Calculated properties

formula & system & functional & remark & result \\
\hline
formation of C* and N* from CN* on the Ru(0001) facet with N preadsorbed at an areal density of 5.9 nm⁻² & slab area 1.02 × 10⁻¹⁴ cm² per cell & harmonic transition-state theory on rev-vdW-DF2 & this method missed its lab check on clean surfaces' barriers & log10(k$_f$/s⁻¹) at 200 °C -11.1; log10(k$_f$/s⁻¹) at 300 °C -7.0; log10(k$_f$/s⁻¹) at 400 °C -4.1; log10 of the backward rate constant in site⁻¹ s⁻¹ at 300 °C and unit coverages -1.9 \\
reaction Ir(EtCp)(chd)* + O* → Ir(cyclo[CH2CHCHCHCHCH])(EtCp)* + OH* on Ir(111) precovered with 7.4 O per nm² & 1.61 nm² cell, chd: 1,3-cyclohexadiene & harmonic transition-state theory on optB88-vdW//rev-vdW-DF2 & the same calculation in rev-vdW-DF2 missed its lab check on clean surfaces' barriers; includes a transfer of charge that depends on the cell, and is probably overstated; an adsorbed state may be short-lived; the barrier may be too high, as the path starts above the reactants' lowest state; may be too fast, as any rise to the separated fragments isn't counted & common logarithm of the rate constant of the forward reaction in s⁻¹ per site, at 200 °C and unit coverages 4.3; common logarithm of the rate constant of the forward reaction in s⁻¹ per site, at 300 °C and unit coverages 5.8; common logarithm of the rate constant of the forward reaction in s⁻¹ per site, at 400 °C and unit coverages 6.8 \\